rhombohedral SbVN₂Cl₂ (R3m), isolated sheet, 1 layer | PBE+D3(BJ) | average distance from each atom to its closest neighbor: 2.243 Å | thickness between the outermost atoms: 6.258 Å | a-axis lattice constant: 3.499 Å
tetragonal In₄SbAsP₂ (P4̄2m) | DFT (PBEsol) (remark: doubtful: it includes the strain energy of another functional's geometry) | ΔE_mix vs. P4̄3m In₄AsP₃ and P4̄3m In₄Sb₃As: 26.90 meV/atom
tetragonal BaSnF₄ (P4/nmm), isolated sheet, 1 layer | rev-vdW-DF2 | VBM depth below vacuum: 5.77 eV
monoclinic ordered Hf₀.₅Zr₀.₅O₂ (P2₁), copper atom occupying a zirconium lattice site (Cu_{Zr}), 1 in 4 | DFT (PBEsol) | computed maximum bandgap in the neighbourhood of the Fermi energy: 3.372 eV | computed HOMO-LUMO energy gap ΔEHL: 0.145 eV
C40 VSi₂ | DFT (PBEsol) | a-axis lattice constant: 4.521 Å | cell parameter along the c axis: 6.322 Å | ρ_calc: 4.767 g cm⁻³ | average distance from each atom to its closest neighbor: 2.472 Å | minimum interatomic distance: 2.465 Å; vs measured: a = 4.562 Å (hexagonal), density 4.5 g/cm³ (hexagonal)
tetragonal Ti₅RuAl₁₀ (P4mm), hafnium atom occupying a titanium lattice site (Hf_{Ti}) (site 3 of 5), 20% Hf | r2SCAN meta-GGA | a-axis lattice constant: 3.929 Å | cell parameter along the c axis: 16.34 Å | ⟨d⟩ from the doped site to its 12 NNs: 2.868 Å | change in cell volume per atom: 2.088 %
Li2BiNbO6 (R-3), (11-20) surface, 7.7 Å film | DFT-LDA | VBM depth below vacuum: 7.29 eV
monoclinic PtPdSi₂ (P2₁/m), (010) face, 3.6 Å film | MACE-MPA-0 (machine-learned potential) | E_surf: 1.11 J/m^2